DFT results

| compound | space group | system | theory | result |
|---|---|---|---|---|
| MgPb3SnS5 | No. 8 | neutral Mg interstitial, 30-atom cell | r2SCAN+rVV10 | calculated largest eigenvalue gap in the neighborhood of the Fermi level 0.663 eV; calculated E_LUMO − E_HOMO 0.663 eV |
| NaBi2NbO6 | P21/c | (010) surface, 12.1 Å film | r2SCAN+D3(BJ)-ATM | ionization potential (IP) 6.0 eV |